First-principles data

formula	symmetry	case	theory	result
SnSi3	P3m1	-0.8% biaxial strain in the (0001) plane	GFN1-xTB (tight binding)	strain energy E_s 1.435 meV per atom; average in-plane stress (tensile positive) -1.211 GPa
orthorhombic ReMoO6	Pmm2	-	WC	V/N 13.5 Å³/atom